Computed values

According to revPBE, S7SeSn2V2 (space group Cm) (spins ferromagnetic) (remark: doubtful: it includes the strain energy of another functional's geometry) has a ΔEf of -0.47 eV/atom.